DFT results

We ran the learned potential PET-MAD, at its own relaxed structure and not DFT's on NaAl2SbO6 (space group Cmcm, No. 63) and found that its volume V after geometry optimisation with a machine-learned force field is 12.65 Å³ per atom, its E_f (MLIP energies, MLIP-relaxed geometries) is -2.458 eV atom⁻¹ and its energy relative to competing phases from a machine-learning potential at its own optimized geometries is 83 meV atom⁻¹.